First-principles data

| Formula | Space group | System | Method | Result |
|---|---|---|---|---|
| rock-salt GaP | - | - | r2SCAN meta-GGA | mean density of states in a window of roughly ±0.4 eV centred on EF 0.449 states/eV per atom; highest Gamma-point phonon wavenumber of the calculated cell 278.5 cm^-1 |
| MgV2S6 | C2/m | +1.5% biaxial strain in the (001) plane | r2SCAN meta-GGA | calculated electronic band gap 0.85 eV |
| SrSc2O4 | Fd-3m, #227 | - | GGA-PBEsol | lowest q = 0 optical phonon frequency ν_opt (minus sign if imaginary) 150.2 cm^-1; average ε∞ 4.175; direction-averaged n(0) 2.043; double refraction (ne − no) 0.000 |
| NiCo2Cd3 | P4/mmm, #123 | lattice fixed to that of NiCo2Al3 | GGA-PBEsol | calculated electronic band gap 0.00 eV |